## Cs₂Pb₂BrCl₅ [Cm, No. 8]
PET-OMat-S (machine-learned potential) results
K_0: 17 GPa

## Nb₆NiGa [Pm3̄, No. 200]
PET-OMat-S (machine-learned potential) results
K_0: 162 GPa

## Ca₄Au₄AsP₃ [Fmm2, No. 42]
PET-OMAD-S (machine-learned potential) results
K_0: 72 GPa

## Hf3TaC2N2 [P4/mmm]
PET-OMat-S (machine-learned potential) results
K_0: 264 GPa

## W₂VMoC₄ [R3m, No. 160]
GGA-PBEsol results
K_0: 363 GPa

## LiRhPdZn [F4̄3m, No. 216]
PET-OMAD-S (machine-learned potential) results
K_0: 138 GPa

## CsZn4P2As [P4/mmm]
HSE results
K_0: 38 GPa

## CdZr₃N₄ [I4/mmm, No. 139]
MACE-MPA-0 (machine-learned potential) results
K_0: 214 GPa

## InGaNAs [P3m1, No. 156]
GGA-PBEsol results
K_0: 88 GPa

## Ca₂Nb₂O₇ [C2/m, No. 12]
r²SCAN results
K_0: 93 GPa

## WVRh6 [P-6m2]
GGA-PBEsol results
K_0: 305 GPa

## HfTaZrSi₆ [P2, No. 3]
PET-OMAD-S (machine-learned potential) results
K_0: 144 GPa

## Na3AuO [Pm-3m]
WC results
K_0: 43 GPa

## IrAl₅ [Pmmm, No. 47]
GGA-PBEsol results
K_0: 128 GPa

## MgNb₂O₆ [C2/m, No. 12]
MACE-MPA-0 (machine-learned potential) results
K_0: 101 GPa

## TiWAl [Fmm2]
GGA-PBEsol results
K_0: 168 GPa